DFT results

Task: estimate the r²SCAN result for pyrite-type PtP₂.
Answer: shear modulus 133 GPa, Young's modulus 324 GPa, Poisson ratio 0.22, density 9.10 g/cm³, hydrostatic bulk modulus 192 GPa and universal anisotropy index 0.35
When it is measured, the density is 9.01 g/cm³.

Task: estimate the r²SCAN result for Ba2NiIrIn4 in Amm2.
Answer: formation energy -0.4 eV per atom

Q: What does r2SCAN+U give for trigonal TiNiTeO₆ in P-31c?
A: The quadrupole coupling size (Ti) is 18.6 MHz, the highest NQR line (Ti) is 3.99 MHz, the field gradient Vzz (Te) is 2.62 ×10²¹ V/m², the field gradient's asymmetry (Te) is 0.00, the field gradient Vzz (O) is 9.90 ×10²¹ V/m² and the field gradient's asymmetry (O) is 0.71.

Q: What does r2SCAN+rVV10 give for monoclinic In₅CsBr₆ in C2/m?
A: The mean Bader charge (Cs) is 0.83 e, the mean Bader charge (In) is 0.70 e and the mean Bader charge (Br) is -0.72 e.

Task: estimate the r²SCAN result for orthorhombic Pt₂Ru₃W₃ in Pmmm.
Answer: interband ε2 (3 eV) 26 and interband ε2 (5 eV) 12

Q: What does r²SCAN give for tetragonal Pd₆HfLa in P4/mmm?
A: The interband ε2 (3 eV) is 20 and the interband ε2 (5 eV) is 10.

Q: What does r²SCAN give for orthorhombic Cr₂Ti₄Ge₅ in Ibam?
A: The field gradient Vzz (Cr) is 2.12 ×10²¹ V/m², the field gradient's asymmetry (Cr) is 0.04, the quadrupole coupling size (Cr) is 7.70 MHz and the highest NQR line (Cr) is 3.85 MHz.

Q: What does r²SCAN give for tetragonal AlZn₂Nb in P4/mmm?
A: The nearest neighbours (Nb–Al) is 2.75 Å and the nearest neighbours (Zn–Zn) is 2.75 Å.

Q: What does r²SCAN give for tetragonal Al₂InY₅ in I4/mcm?
A: The shear modulus is 36.2 GPa, the Young's modulus is 89.4 GPa, the Poisson ratio is 0.24, the density is 4.56 g/cm³, the hydrostatic bulk modulus is 55.7 GPa and the universal anisotropy index is 0.84.

Q: What does r2SCAN+rVV10 give for rhombohedral RbBrCl₂ in R-3m?
A: The nearest neighbours (Br–Cl) is 2.40 Å and the nearest neighbours (Rb–Cl) is 3.35 Å.

Q: What does r2SCAN+U give for tetragonal CuAgNaF₆ in P4₂nm?
A: The mean Bader charge (Na) is 0.91 e, the mean Bader charge (Ag) is 1.35 e, the mean Bader charge (Cu) is 1.74 e and the mean Bader charge (F) is -0.67 e.

Q: What does r²SCAN give for Y17Mg11Pt8 in Pmmm?
A: The electrons per atom (filled shells, Y 4d) is 2.3, the band centre from the Fermi level (filled shells, Y 4d) is -1.88 eV, the electrons per atom (filled shells, Pt 5d) is 9.0 and the band centre from the Fermi level (filled shells, Pt 5d) is -3.62 eV.

Q: What does r²SCAN give for monoclinic ordered Sr₀.₇₅Ca₀.₂₅HfO₃ in Pm?
A: The hole mass (along [10−1]) is 2.9 m_e, the hole mass (along b) is 3.9 m_e and the hole mass (along [101]) is 5.5 m_e.

Q: What does r²SCAN give for CuTiF6 in P-1?
A: The elastic constant (C11) is 56.4 GPa, the elastic constant (C12) is -11.7 GPa, the elastic constant (C13) is 22.8 GPa, the elastic constant (C22) is 44.7 GPa, the elastic constant (C23) is 22.5 GPa and the elastic constant (C33) is 88.5 GPa.

Task: estimate the r²SCAN result for orthorhombic AlGaCoFe in Pmmm.
Answer: plasma frequency 4.20 eV, rms Fermi velocity 4.44 ×10⁵ m/s, resistivity times mean free path 13.7 ×10⁻¹⁶ Ω m², lowest plasma frequency 3.94 eV, highest plasma frequency 4.33 eV and resistivity times mean free path along best axis 12.1 ×10⁻¹⁶ Ω m²

Q: What does r²SCAN give for Ni2VSe4 in C2/m?
A: The net magnetic moment is 0.0 μB per atom.

Q: What does r²SCAN give for rhombohedral Al₁₂Ga₆Zn in R-3?
A: The formation energy is 0.1 eV per atom.

Q: What does r²SCAN give for orthorhombic In₄Pd₂LaSr in Amm2?
A: The interband ε2 (3 eV) is 11 and the interband ε2 (5 eV) is 5.8.

Q: What does HSE give for orthorhombic RhSr₂As in Amm2?
A: The calculated band gap is 0.0 eV.

Q: What does r²SCAN give for rhombohedral Rh₈YLa₃ in R3m?
A: The width of hyperbolic range is 0.00 eV and the mean interband ε2 from 800 to 2500 nm is 56.

Task: estimate the HSE result for trigonal IrScFeO₆ in P-31c.
Answer: calculated band gap 1.2 eV

Q: What does r²SCAN give for hexagonal Ta₃SbS₈ in P6₃mc?
A: The absorption of a small sphere in water (400 to 700 nm) is 15 μm²/μm³ and the absorption of a small sphere in water (700 to 1350 nm) is 8.7 μm²/μm³.

Task: estimate the r²SCAN result for rhombohedral Pt₂Pd₆NiCa₃ in R-3m.
Answer: mean Bader basin volume (Ca) 13.2 Å³, mean Bader basin volume (Ni) 14.9 Å³, mean Bader basin volume (Pd) 19.6 Å³ and mean Bader basin volume (Pt) 21.0 Å³

Q: What does r²SCAN give for Ba2P2TeO9 in P-1?
A: The mean Bader charge (Ba) is 1.69 e, the mean Bader charge (P) is 3.85 e, the mean Bader charge (Te) is 2.47 e and the mean Bader charge (O) is -1.51 e.

Task: estimate the r²SCAN result for monoclinic NiScY in P2₁/m.
Answer: states at the Fermi level per eV per atom of its element (Y 4d) 1.02, states at the Fermi level per eV per atom of its element (Sc 3d) 1.06 and states at the Fermi level per eV per atom of its element (Ni 3d) 0.34

Q: What does r2SCAN+rVV10 shifted to the HSE06 gap give for orthorhombic PbNaCl₃ in Cmcm?
A: The onset of direct absorption at 1 per μm is 4.62 eV, the calculated onset above band gap is 0.38 eV, the onset of direct absorption at 10 per μm is 4.85 eV, the direct absorption at 589 nm is 0.00 per μm and the efficiency of an ideal solar cell 0.5 μm thick by direct absorption is 0.0 %.

Q: What does r²SCAN give for orthorhombic Cu₄La₃Si₄ in Immm?
A: The shear modulus is 59.3 GPa, the Young's modulus is 148 GPa, the Poisson ratio is 0.25, the density is 6.09 g/cm³, the hydrostatic bulk modulus is 96.8 GPa and the universal anisotropy index is 0.06.

Q: What does r²SCAN give for orthorhombic Ga₂Zn₄Y in Cmmm?
A: The wavelength (dip in reflectance) is 420 nm and the reflectance (dip in reflectance) is 59 %.

Task: estimate the r²SCAN result for rhombohedral GaMnCrC in R3m.
Answer: interband ε2 (3 eV) 15 and interband ε2 (5 eV) 14

Task: estimate the r²SCAN result for Er4Os7Ge6 in Im-3m.
Answer: electrons per atom (filled shells, Ge 4p) 2.8 and band centre from the Fermi level (filled shells, Ge 4p) -3.46 eV

Task: estimate the r2SCAN+rVV10 result for tetragonal Ag₂CaSiTe₄ in I-42m.
Answer: volume 32 Å³ per atom

Q: What does r2SCAN+rVV10 give for triclinic C₁₀H₁₄B₂CdCl₄N₂O₄ in P-1?
A: The electrons per atom (filled shells, Cl 3p) is 5.7 and the band centre from the valence band top (filled shells, Cl 3p) is -0.96 eV.